Within DFT (PBEsol), RbOH (space group P21/m) (+1.5% biaxial strain in the (010) plane) (remark: doubtful) is found to have a shortest distance from O to its first shell of neighbours of 0.976 Å and a longest distance from O to its first shell of neighbours of 0.976 Å.

O6ReW (space group P4/mmm) (+3% [001] uniaxial strain) was studied in DFT (PBEsol) (remark: doubtful), where its shortest distance from O to its first shell of neighbours equals 1.875 Å.

Within DFT (PBEsol), TiSe2O6 (space group P21/c) is found to have a shortest distance from O to its first shell of neighbours of 1.709 Å and a longest distance from O to its first shell of neighbours of 1.920 Å.